Computed values

(111)-oriented YMn₄Al₈ surface (I4/mmm)
functional: DFT (r2SCAN)
surface energy: 1.56 J/m2